Within r2SCAN+U, Mn$_{2}$ScTaO$_{6}$ [P2$_{1}$/c] is found to have a Pugh's ductility index (B/G) of 2.04, a longitudinal elastic wave velocity (v$_{l}$) of 6.86 km/s, a sound velocity v$_{T}$ (shear mode) of 3.73 km/s, an average speed of sound of 4.16 km/s, a characteristic Debye temperature Θ of 553 K and a minimum lattice thermal conductivity κ$_{min}$ of 1.6 W/mK.
Within r²SCAN, NiPt5 [C2/m] (remark: metallic, and in good metals electrons carry most of the heat) is found to have a Pugh's ductility index (B/G) of 2.96, a longitudinal elastic wave velocity (v$_{l}$) of 4.29 km/s, a sound velocity v$_{T}$ (shear mode) of 2.07 km/s, an average speed of sound of 2.33 km/s, a characteristic Debye temperature Θ of 283 K and a minimum lattice thermal conductivity κ$_{min}$ of 0.78 W/mK.
GeIrS$_{4}$ [C2/m] was studied in r2SCAN+rVV10 (remark: metallic, and in good metals electrons carry most of the heat), where its Pugh's ductility index (B/G) equals 2.56, its longitudinal elastic wave velocity (v$_{l}$) equals 3.75 km/s, its sound velocity v$_{T}$ (shear mode) equals 1.90 km/s, its average speed of sound equals 2.13 km/s, its characteristic Debye temperature Θ equals 238 K and its minimum lattice thermal conductivity κ$_{min}$ equals 0.59 W/mK.
Y$_{2}$Pt$_{6}$Ga [C2/m] was studied in r²SCAN (remark: metallic, and in good metals electrons carry most of the heat), where its Pugh's ductility index (B/G) equals 3.11, its longitudinal elastic wave velocity (v$_{l}$) equals 4.09 km/s, its sound velocity v$_{T}$ (shear mode) equals 1.94 km/s, its average speed of sound equals 2.18 km/s, its characteristic Debye temperature Θ equals 248 K and its minimum lattice thermal conductivity κ$_{min}$ equals 0.64 W/mK.
In$_{2}$Nb$_{6}$VCl$_{18}$ [R-3] was studied in r2SCAN+U, where its Pugh's ductility index (B/G) equals 2.07, its longitudinal elastic wave velocity (v$_{l}$) equals 3.62 km/s, its sound velocity v$_{T}$ (shear mode) equals 1.96 km/s, its average speed of sound equals 2.19 km/s, its characteristic Debye temperature Θ equals 230 K and its minimum lattice thermal conductivity κ$_{min}$ equals 0.52 W/mK.
La$_{2}$MgRu$_{2}$ [C2/c] was studied in r²SCAN (remark: metallic, and in good metals electrons carry most of the heat), where its Pugh's ductility index (B/G) equals 2.39, its longitudinal elastic wave velocity (v$_{l}$) equals 3.67 km/s, its sound velocity v$_{T}$ (shear mode) equals 1.90 km/s, its average speed of sound equals 2.13 km/s, its characteristic Debye temperature Θ equals 222 K and its minimum lattice thermal conductivity κ$_{min}$ equals 0.51 W/mK.
Within r²SCAN, Rh$_{6}$PtGa [C2/m] (remark: metallic, and in good metals electrons carry most of the heat) is found to have a Pugh's ductility index (B/G) of 2.33, a longitudinal elastic wave velocity (v$_{l}$) of 5.58 km/s, a sound velocity v$_{T}$ (shear mode) of 2.92 km/s, an average speed of sound of 3.27 km/s, a characteristic Debye temperature Θ of 404 K and a minimum lattice thermal conductivity κ$_{min}$ of 1.1 W/mK.
Y2Cu3AgGa4 [P-4m2] was studied in r²SCAN (remark: metallic, and in good metals electrons carry most of the heat), where its Pugh's ductility index (B/G) equals 2.73, its longitudinal elastic wave velocity (v$_{l}$) equals 4.57 km/s, its sound velocity v$_{T}$ (shear mode) equals 2.27 km/s, its average speed of sound equals 2.55 km/s, its characteristic Debye temperature Θ equals 292 K and its minimum lattice thermal conductivity κ$_{min}$ equals 0.75 W/mK.
Within r²SCAN, SrNbSi$_{2}$O$_{7}$ [C2] is found to have a Pugh's ductility index (B/G) of 2.25, a longitudinal elastic wave velocity (v$_{l}$) of 7.41 km/s, a sound velocity v$_{T}$ (shear mode) of 3.92 km/s, an average speed of sound of 4.38 km/s, a characteristic Debye temperature Θ of 560 K and a minimum lattice thermal conductivity κ$_{min}$ of 1.6 W/mK.
LaAu$_{2}$Al$_{5}$ [Immm] was studied in r²SCAN (remark: metallic, and in good metals electrons carry most of the heat), where its Pugh's ductility index (B/G) equals 1.93, its longitudinal elastic wave velocity (v$_{l}$) equals 4.90 km/s, its sound velocity v$_{T}$ (shear mode) equals 2.72 km/s, its average speed of sound equals 3.02 km/s, its characteristic Debye temperature Θ equals 336 K and its minimum lattice thermal conductivity κ$_{min}$ equals 0.80 W/mK.
Ca$_{3}$LaGa$_{2}$ [Pmc2$_{1}$] was studied in r²SCAN (remark: metallic, and in good metals electrons carry most of the heat), where its Pugh's ductility index (B/G) equals 1.99, its longitudinal elastic wave velocity (v$_{l}$) equals 3.86 km/s, its sound velocity v$_{T}$ (shear mode) equals 2.12 km/s, its average speed of sound equals 2.36 km/s, its characteristic Debye temperature Θ equals 227 K and its minimum lattice thermal conductivity κ$_{min}$ equals 0.47 W/mK.
NaMg(SO4)F·2H2O [P21/m] was studied in r²SCAN, where its Pugh's ductility index (B/G) equals 1.83, its longitudinal elastic wave velocity (v$_{l}$) equals 5.76 km/s, its sound velocity v$_{T}$ (shear mode) equals 3.24 km/s, its average speed of sound equals 3.61 km/s, its characteristic Debye temperature Θ equals 505 K and its minimum lattice thermal conductivity κ$_{min}$ equals 1.5 W/mK.